Calculated properties

| crystal | space group | system | theory | density of states within about 0.2 eV of the Fermi energy [states/eV per atom] | spin polarisation in the vicinity of the Fermi level [%] | largest single-site spin moment (m$_{max}$) [μB] | energy difference ΔE with respect to the unstrained lattice [meV per atom] | uniaxial normal stress (compression negative) [GPa] |
|---|---|---|---|---|---|---|---|---|
| MnCo3Ga4 | P4/mmm | +2% uniaxial strain along [001] | r2SCAN | 0.491 | 10.98 | 3.274 | 6.143 | -1.498 |